DFT results

According to DFT-r2SCAN, a V_O× center in BeIn₂O₄ (Pnma) has a vacancy-induced change in total magnetic moment of 0.00 μ_B.
According to DFT-r2SCAN, a V_Se× center in Pd₃Se₄ (Fd-3m) has a vacancy-induced change in total magnetic moment of 0.00 μ_B.
At the DFT-r2SCAN level, a V_O× center in pyrite-type iridium dioxide shows a vacancy-induced change in total magnetic moment of -1.95 μ_B.
At the r2SCAN+rVV10 level, a V_As× center in Sb₃AsS₆ (Pmc2₁) shows a vacancy-induced change in total magnetic moment of 1 μ_B.
At the DFT-r2SCAN level, a neutral N vacancy in Hf12ZrN7 (R-3) shows a vacancy-induced change in total magnetic moment of 0.00 μ_B.
According to DFT-r2SCAN, a V_Ni× center in Hf₂Ni₂AlSb (I-42d) has a vacancy-induced change in total magnetic moment of 0.00 μ_B.
According to DFT-r2SCAN, a neutral N vacancy in In4AlN5 (I-4) has a vacancy-induced change in total magnetic moment of 0.00 μ_B.
According to DFT-r2SCAN, a V_Cu× center in Li₄Cu₂AsP (Pmn2₁) has a vacancy-induced change in total magnetic moment of 1 μ_B.
According to DFT-r2SCAN, a V_Nb× center in Mg₄Nb₂O₉ (P-3c1) has a vacancy-induced change in total magnetic moment of 1 μ_B.
At the DFT-r2SCAN level, a V_N× center in BaCoN (P4/mmm) shows a vacancy-induced change in total magnetic moment of 0.00 μ_B.
At the DFT-r2SCAN level, a neutral S vacancy in CaMo3S4 (P-1) shows a vacancy-induced change in total magnetic moment of 0.00 μ_B.
According to DFT-r2SCAN, a V_Fe× center in FeNi₂Pd₃ (Cmmm) has a vacancy-induced change in total magnetic moment of -3.47 μ_B.